Calculated properties

| Formula | Space group | Case | Theory | Remark | Result |
|---|---|---|---|---|---|
| La2ScNi2 | R-3, rhombohedral | - | r2SCAN | - | D_calc 6.31 g/cm3; cohesive energy (E_coh) 4.50 eV/atom; DOS(E_F) 0.905 per eV per atom |
| 1e15 cm⁻³ doped AlGaAs2 of thickness 1.15 µm | - | - | PBEsol | - | energy relative to the constituent binaries 4.4 meV atom⁻¹ |
| Ba2PtAg | P-3m1, trigonal | - | r2SCAN | - | D_calc 6.53 g/cm3; energy above the convex hull of competing phases 29 meV atom⁻¹; cohesive energy (E_coh) 3.73 eV/atom; DOS(E_F) 0.40 per eV per atom |
| orthorhombic BiSbSe3 | Pnma, orthorhombic | - | r2SCAN+rVV10 | - | average volume per atom 28.0 Å^3/atom |
| 2e15 cm⁻³ doped In2AsP of thickness 1 µm | - | - | PBE phonon scattering with HSE06-matched bands in an energy-diffusion equation | - | drift velocity of electrons at the breakdown electric field 0.456 10⁷ cm/s |
| Ba2Ir3PtSn4 | P4mm | (001) surface | PBE | - | surface energy γ 0.78 J m-2 |
| ⅔ Br + ⅓ NC on Si(111) | - | - | LDA | counted from the hydrogen-terminated face | surface stress change -0.109 N/m |
| Pd3Au/Pd(111) at −2% strain, 20 °C | - | - | RPBE | - | d-band centre position E_d -1.80 eV; minimum site-exchange energy with the second layer 0.35 eV; CO adsorption energy E_ads -1.51 eV |
| Ti on 3-plane MgS on GaAs(110) | - | - | r2SCAN | - | n-type SBH 0.988 eV |
| La3Tl5 | Cmcm, orthorhombic | (110) face | PBE | - | work function φ 3.38 eV |
| half-Heusler MnNiSb | F-43m | (110) surface | learned potential, on a structure that it relaxed and DFT didn't | - | adsorption energy of atomic carbon with the structure optimized and evaluated by a machine-learning potential 2.96 eV; adsorption energy of atomic oxygen with the structure optimized and evaluated by a machine-learning potential -0.15 eV; E_ads(C) − E_ads(O) (MLIP relaxation and energies) 3.10 eV |
| WSe2:Ta ([Ta] = 10^20 cm⁻³, growth temperature 900 °C, anion share 0.45) | - | - | HSE06 defect energies in mass action | - | log₁₀ of the hole density in cm⁻³ 19.16; log₁₀ of the solute saturation concentration in cm⁻³ 20.84; solute supersaturation Δμ -0.551 eV |